* VNb2TaC2 (space group Cm), uniaxially strained by +3.6% along [100]: DFT (PBE) density of states within about 0.2 eV of the Fermi level 0.426 states/eV per atom, energy relative to the unstrained cell 8.217 meV/atom, uniaxial stress, positive in tension 6.179 GPa